Ti4As3 (No. 220) by r2SCAN meta-GGA -> crystallographic density D_x 6.15 g cm⁻³, E_hull (compound itself excluded from the hull) 38 meV per atom, cohesive energy 4.90 eV atom⁻¹, density of states at the Fermi level 0.84 per eV per atom
indium(I) tetrafluoroborate (InBF4) (No. 62) by r2SCAN meta-GGA -> crystallographic density D_x 3.62 g cm⁻³, E_hull (compound itself excluded from the hull) -104 meV per atom, cohesive energy 4.74 eV atom⁻¹
NaYTl2 (No. 123) by r2SCAN meta-GGA -> crystallographic density D_x 8.19 g cm⁻³, cohesive energy 2.69 eV atom⁻¹, density of states at the Fermi level 0.451 per eV per atom
Sr2BeTiO5 (No. 74) by r2SCAN meta-GGA -> crystallographic density D_x 4.87 g cm⁻³, E_hull (compound itself excluded from the hull) 59 meV per atom, cohesive energy 6.12 eV atom⁻¹
sodium metathioantimonite (NaSbS2) (No. 9) by r2SCAN meta-GGA -> crystallographic density D_x 3.42 g cm⁻³, E_hull (compound itself excluded from the hull) 14 meV per atom, cohesive energy 3.18 eV atom⁻¹; vs observed: NaSbS2 (β, NaCl type, high-temperature modification, Fm-3m): density 3.54 g/cm³ (directly measured, not X-ray density)
Cs2LiNbS4 (No. 2) by r2SCAN+rVV10 -> crystallographic density D_x 3.37 g cm⁻³, E_hull (compound itself excluded from the hull) -10 meV per atom, cohesive energy 4.26 eV atom⁻¹
niobium oxydiiodide (NbOI2) (No. 31) by r2SCAN+D4 -> crystallographic density D_x 5.44 g cm⁻³, E_hull (compound itself excluded from the hull) -38 meV per atom
BaBeAlI7 (No. 1) by r2SCAN+rVV10 -> crystallographic density D_x 4.22 g cm⁻³, cohesive energy 3.09 eV atom⁻¹
CsGaO2 (No. 15) by r2SCAN meta-GGA -> crystallographic density D_x 4.49 g cm⁻³
LiSrN (No. 131) by r2SCAN meta-GGA -> crystallographic density D_x 3.34 g cm⁻³, E_hull (compound itself excluded from the hull) -15 meV per atom, cohesive energy 3.33 eV atom⁻¹
calcium zirconium oxide (CaZrO3) (No. 161) by r2SCAN meta-GGA -> crystallographic density D_x 4.49 g cm⁻³, E_hull (compound itself excluded from the hull) 12 meV per atom, cohesive energy 6.84 eV atom⁻¹; vs observed: CaZrO3 (perovskite type, Pnma): density 4.621 g/cm³ (X-ray cell volume)
Cu4ZrS4 (No. 121) by r2SCAN+rVV10 -> crystallographic density D_x 4.83 g cm⁻³, cohesive energy 4.56 eV atom⁻¹
SrPt3P (No. 99) by r2SCAN meta-GGA -> crystallographic density D_x 12.74 g cm⁻³, cohesive energy 5.37 eV atom⁻¹, density of states at the Fermi level 0.63 per eV per atom
La2HgThO6 (No. 194) by r2SCAN meta-GGA -> crystallographic density D_x 7.64 g cm⁻³, E_hull (compound itself excluded from the hull) 1 meV per atom, cohesive energy 6.36 eV atom⁻¹
Ba3Mg4Ga4 (No. 139) by r2SCAN meta-GGA -> crystallographic density D_x 4.19 g cm⁻³, cohesive energy 2.59 eV atom⁻¹, density of states at the Fermi level 0.55 per eV per atom
ScTcB2 (No. 109) by r2SCAN meta-GGA -> crystallographic density D_x 6.25 g cm⁻³, E_hull (compound itself excluded from the hull) 53 meV per atom, cohesive energy 6.36 eV atom⁻¹